Calculated properties

According to HSE06, the (11-20) facet of Nb<sub>4</sub>SnC<sub>2</sub>S (space group P-6m2) (film 6.5 angstroms in thickness) has a theoretical band gap of 0.00 eV.
At the rVV10 level, SnTeS<sub>4</sub> (space group C2/m) shows a theoretical band gap of 0.49 eV.
According to HSE06, MgYHgIn (space group Imm2) has a theoretical band gap of 0.00 eV.
According to TASK, ordered Mg<sub>0.5</sub>Zn<sub>0.5</sub>O (space group P3m1) has a theoretical band gap of 3.41 eV. In experiments on Mg0.5Zn0.5O (alloy), the band gap is 4.5 eV (film, metastable solid solution).
According to mBEEF, a (110) film of FeP4 (about 9 Å thick, with Sb for the outermost P) has a theoretical band gap of 0.95 eV.
At the GGA-PBEsol level, the (10-11) surface of Ti7Sn4 (space group R-3m) (14.3 Å film) shows a theoretical band gap of 0.00 eV.
At the HSE06 level, the (11-20) facet of ScVB<sub>4</sub> (space group P6/mmm) (film 7.6 angstroms in thickness) shows a theoretical band gap of 0.00 eV.
At the r²SCAN level, Al<sub>2</sub>BNP<sub>2</sub> (space group Cm) shows a theoretical band gap of 0.64 eV.
According to HISS, the (11-20) facet of YbZn<sub>2</sub>As<sub>2</sub> (space group P-3m1) (film 6.2 angstroms in thickness) has a theoretical band gap of 1.12 eV.
According to HISS, the (001) facet of PtPd<sub>8</sub>Sn<sub>2</sub> (space group Immm) (film 5.9 angstroms in thickness) has a theoretical band gap of 0.00 eV.
At the PBEsol+SOC level, Ni5Sn (space group Cmmm) shows a theoretical band gap of 0.00 eV.
At the r2SCAN+rVV10 level, SrPd2Al (space group R-3m) shows a theoretical band gap of 0.00 eV.
According to r2SCAN-L, CoAu<sub>8</sub> (space group I4/mmm) (remark: not the ground state) has a theoretical band gap of 0.00 eV.
At the HSE06 level, the (100) facet of CsO<sub>2</sub>Cl (space group Cmcm) (film 16.2 angstroms in thickness) shows a theoretical band gap of 4.20 eV.
At the rev-vdW-DF2 level, Hf<sub>3</sub>S<sub>2</sub>Se<sub>2</sub>Te<sub>2</sub> (space group C2) (remark: doubtful: the gap is so narrow that the bands may be crossed or inverted) shows a theoretical band gap of 0.11 eV.
At the vdW-DF-C09 level, HfZr<sub>2</sub>Ni<sub>4</sub>Ge<sub>2</sub>Si<sub>2</sub> (space group Immm) shows a theoretical band gap of 0.00 eV.
According to HSE06, the (100) facet of TlHF<sub>2</sub> (space group I4/mcm) (film 11.7 angstroms in thickness) has a theoretical band gap of 4.93 eV.
At the HISS level, an atomically thin sheet of HfSnPtS<sub>6</sub> (space group P312) (2 ML) shows a theoretical band gap of 2.78 eV.
At the HSE12s level, the (100) surface of HfTa4Si3 (space group I4/mcm) (10.0 Å film) shows a theoretical band gap of 0.00 eV.
According to HSE06, Zr5NiZn4 (space group P4/mmm) has a theoretical band gap of 0.00 eV.
At the r²SCAN level, the (110) facet of Hf<sub>3</sub>Sb (space group I-4) (film 15.7 angstroms in thickness) shows a theoretical band gap of 0.00 eV.
At the vdW-DF level, a slab cut parallel to the (100) plane of Mg<sub>2</sub>TaN<sub>3</sub> (t<sub>film</sub> ≈ 10 Å, surface ∥ parent {11-20}_hex, Cd replacing the outermost Mg) shows a theoretical band gap of 1.74 eV.
At the PBEsol+DMFT level, the (101) surface of SrMnSb2 (space group P4/nmm) (4.1 Å film) (remark: not the ground state) shows a theoretical band gap of 0.00 eV.
According to HSE06, Zr2CoPd3Ge3 (space group Amm2) has a theoretical band gap of 0.00 eV.